{"formula": "trigonal MgGeN₂", "sg": "P3m1", "xc": "PBE+D3(BJ)", "remark": "doubtful: the gap is so narrow that the bands may be inverted", "hole effective mass m_h* harmonically averaged over directions [m0]": 0.350}